Crystal & Space group & System & Method & Remark & Result \\
\hline
V$_5$Pd & P4/mmm, #123 & on the lattice of Ti5Pd & HSE06 & - & calculated energy gap 0.0 eV \\
Cu$_2$CdGeTe$_2$Se$_2$ & C2, #5 & - & LAK & doubtful: it includes the strain energy of another functional's geometry & E$_{form}$ -0.3 eV atom⁻¹ \\